Computed values

(010)-oriented ordered Ta0.5Nb0.5N surface [Imm2, no. 44], 7.2 Å film
functional: LDA
mean nearest-neighbor separation: 2.083 angstrom
vertical distance between the film's topmost and bottommost nuclei: 5.694 angstrom
shortest nearest-neighbor distance: 1.965 angstrom

(010)-oriented VMoGe4 surface [P21/m, no. 11], 3.4 Å film
functional: PBE
mean nearest-neighbor separation: 2.532 angstrom
vertical distance between the film's topmost and bottommost nuclei: 1.956 angstrom
shortest nearest-neighbor distance: 2.513 angstrom

TiO2(B) [C2/m], (001) surface, 12.5 Å film
functional: PBEsol
mean nearest-neighbor separation: 1.848 angstrom
vertical distance between the film's topmost and bottommost nuclei: 10.86 angstrom
shortest nearest-neighbor distance: 1.773 angstrom

ZrBrCl [P4/nmm], (100) surface, 4.6 Å film
functional: PBE
mean nearest-neighbor separation: 2.523 angstrom
vertical distance between the film's topmost and bottommost nuclei: 3.824 angstrom
shortest nearest-neighbor distance: 2.431 angstrom

(10-10)-oriented Co3Cu3Al2 surface [R-3m, no. 166], 5.8 Å film
functional: PBEsol
mean nearest-neighbor separation: 2.355 angstrom
vertical distance between the film's topmost and bottommost nuclei: 5.043 angstrom
shortest nearest-neighbor distance: 2.281 angstrom

(100)-oriented La3Pb7 surface [Cmmm, no. 65], 9.5 Å film
functional: PBEsol
mean nearest-neighbor separation: 3.267 angstrom
vertical distance between the film's topmost and bottommost nuclei: 7.754 angstrom
shortest nearest-neighbor distance: 3.110 angstrom

(010)-oriented ordered Sc0.5In0.5N surface [Cmmm, no. 65], 18.3 Å film
functional: PBE
mean nearest-neighbor separation: 2.243 angstrom
vertical distance between the film's topmost and bottommost nuclei: 16.18 angstrom
shortest nearest-neighbor distance: 2.116 angstrom

(11-20)-oriented layered alpha-LiAlO2 surface, 8.4 Å film
functional: PBEsol
mean nearest-neighbor separation: 1.879 angstrom
vertical distance between the film's topmost and bottommost nuclei: 7.037 angstrom
shortest nearest-neighbor distance: 1.767 angstrom

TaInS2 [P-6m2], (11-20) surface, 6.6 Å film
functional: PBEsol
mean nearest-neighbor separation: 2.498 angstrom
vertical distance between the film's topmost and bottommost nuclei: 5.037 angstrom
shortest nearest-neighbor distance: 2.344 angstrom

(101)-oriented CaCdF4 surface [P4/mmm, no. 123], 6.4 Å film
functional: PBE
mean nearest-neighbor separation: 2.346 angstrom
vertical distance between the film's topmost and bottommost nuclei: 4.783 angstrom
shortest nearest-neighbor distance: 2.327 angstrom

(110)-oriented Fe3C2 surface [I4/mmm, no. 139], 8.0 Å film
functional: PBE
mean nearest-neighbor separation: 1.875 angstrom
vertical distance between the film's topmost and bottommost nuclei: 6.160 angstrom
shortest nearest-neighbor distance: 1.817 angstrom

ilmenite NiTiO3 [R-3], (0001) surface, 18.1 Å film
functional: PBEsol
remark: not the ground state
mean nearest-neighbor separation: 1.888 angstrom
vertical distance between the film's topmost and bottommost nuclei: 15.95 angstrom
shortest nearest-neighbor distance: 1.788 angstrom

(010)-oriented TiIrSi2 surface [Pmc21, no. 26], 13.9 Å film
functional: r2SCAN
mean nearest-neighbor separation: 2.396 angstrom
vertical distance between the film's topmost and bottommost nuclei: 13.41 angstrom
shortest nearest-neighbor distance: 2.308 angstrom

LiMnAs [P4/nmm], (100) surface, 5.7 Å film
functional: PBEsol
remark: not the ground state
mean nearest-neighbor separation: 2.407 angstrom
vertical distance between the film's topmost and bottommost nuclei: 4.322 angstrom
shortest nearest-neighbor distance: 2.300 angstrom

(010)-oriented Zn2SO surface [Cm, no. 8], 10.4 Å film
functional: PBEsol
mean nearest-neighbor separation: 2.020 angstrom
vertical distance between the film's topmost and bottommost nuclei: 9.621 angstrom
shortest nearest-neighbor distance: 1.867 angstrom

OsSe2, (001)-cut slab, about 9 Å thick, with Te for the outermost Se
functional: PBEsol
mean nearest-neighbor separation: 2.422 angstrom
vertical distance between the top and bottom atoms: 7.892 angstrom
d_NN between a substituted site and the rest of the film: 2.560 angstrom